First-principles data

diamond cubic Si, neutral vacancy, 32-atom supercell, elemental reference states
functional: SevenNet-l3i5 (machine-learned potential)
formation energy E_f: 2.21 eV
experimental value: Si (Fd-3m): vacancy formation energy = 4 eV (high-purity bulk, annealed in hydrogen)

moganite (SiO₂), (001) slab, 13.7 Å thick layer
functional: HSE06@PBE
ionisation energy: 8.10 eV
experimental value: SiO2 (amorphous): ionisation energy = 9.4 eV

VLi₆Br₇Cl (I4mm)
functional: DFT-PBE
remark: doubtful: it includes the strain energy of another functional's geometry
enthalpy of mixing ΔH_mix from the Fm-3m end members Li₆VCl₈ and Li₆VBr₈: 3.823 meV/atom

berndtite (SnS₂) (P-3m1), P at the S position, 5.56% P doping, -1.6% biaxial strain in the (0001) plane
functional: PBE0
theoretical ε(lowest unoccupied) − ε(highest occupied): 1.245 eV
net magnetic moment of the simulation cell (spin only): 1 μB
maximum site-projected spin moment: 0.356 μB

WSTe (P3m1), neutral W vacancy (site 1 of 4), 36-atom cell
functional: DFT-r2SCAN
DOS within ~0.4 eV of EF: 0.217 states/eV per atom

Sn₂AuPd(11-20) (P-3m1), 6.2 Å thick layer
functional: DFT (LDA)
workfunction: 4.54 eV

TaNbW2SSe7 (Pm)
functional: GFN1-xTB (tight binding)
atomic volume: 18.2 Å³ per atom

Zr₂Hf₃N₅ (R-3m), neutral Zr vacancy, 30-atom supercell, elemental reference states
functional: PET-OMat-S (machine-learned potential)
formation energy E_f: 2.45 eV

ZrO2, (001) film, about 8 Å thick, with Se for the outermost O
functional: SCAN
ionisation energy: 6.16 eV

Ga₃PAs₂ (P3m1), Bi at the As position (site 1 of 2), 5.56% bismuth-substituted, +0.5% equibiaxial strain in (0001) ∥ cubic {111}
functional: DFT-PBE
unit cell dimension a: 4.025 Å
c-axis length: 9.845 Å
⟨dNN⟩ (dopant site, 4-fold coordination): 2.658 Å
change in cell volume per atom: 0.564 %

ScZn₂CuS₄ (I-42m)
functional: DFT-PBE
heat of formation: -0.98 eV atom⁻¹

face-centered cubic Rh, neutral O interstitial, 27-atom supercell, elemental reference states
functional: DFT-PBE
formation energy E_f: 1.80 eV

Mg2Pd3O8 (P63mc), neutral O vacancy (next to 3 Pd), 26-atom cell
functional: B3LYP
theoretical largest gap near EF: 1.594 eV
theoretical ε(lowest unoccupied) − ε(highest occupied): 1.594 eV

ZrCaS₃ (R32)
functional: DFT-PBE
unit cell dimension a: 6.810 Å
c-axis length: 17.98 Å
mass density: 3.138 g/cm^3
⟨dNN⟩: 2.619 Å
average distance d_avg from Zr to the 6 nearest atoms: 2.590 Å

1T-HfS₂, freestanding sheet, 5-layer stack
functional: vdW-DF-cx
ionisation energy: 6.19 eV

NiRu (R-3m), (11-20) surface, 5.2 Å film
functional: WC
DOS within ~0.2 eV of EF: 2.098 states/eV per atom

chalcopyrite SnMgAs₂, Sb at the Mg position, 1 out of 8
functional: DFT-PBEsol
remark: doubtful
net magnetic moment of the simulation cell (spin only): 0.242 μB
maximum site-projected spin moment: 0.025 μB

TaHf(11-20) (R-3m), 9.1 Å thick layer
functional: DFT-PBE
DOS within ~0.2 eV of EF: 1.273 states/eV per atom

Si₃GeSn₂ (Imm2)
functional: PET-MAD-S 1.6 (machine-learned potential)
lowest Γ-point phonon frequency excluding acoustic modes (imaginary reported as negative): 65.00 1/cm

α-Si3N4 (P31c), O substituting for N (site 4 of 4), 1 in 16
functional: DFT-PBEsol
energy of substitution: 1.22 eV

SnSSe (P2/m), sheet, 2 layers
functional: r2SCAN+D3(BJ)
ionisation energy: 6.41 eV

Al₂Ga₂ScInN₆ (Cm)
functional: DFT-PBE
remark: doubtful
reciprocal of the direction-averaged inverse hole effective mass: 0.681 m_e

Au2Cu5 (C2/m)
functional: PET-OMat-S (machine-learned potential)
atomic volume: 13.7 Å³ per atom

NiCoSi₄ (P4/mmm)
functional: PW91
DOS within ~0.2 eV of EF: 0.180 states/eV per atom